Computed values

Task: estimate the EV93 result for InBi2O4Br [P4/mmm].
Answer: calculated energy gap 1.98 eV